DFT results

When Cs2LiGa3F12 (space group R-3m, No. 166) is calculated with r²SCAN0, the total magnetic moment per atom is 0.0 μ_B/atom.
We ran r²SCAN, for the best-conducting or the mean polarisation on Y3Ni4Ga4 (space group Immm, No. 71) (remark: above a zero of ε1 at 4.99 eV that is too damped to count) and found that its ħω_p of the lowest plasmon (most conductive polarisation or polarisation average) is 14.18 eV.